First-principles data

Within r2SCAN, AlAg₃La₂ (space group Fmmm) is found to have a D(E) averaged from about 0.4 eV below to about 0.4 eV above E_F of 0.758 states/eV per atom.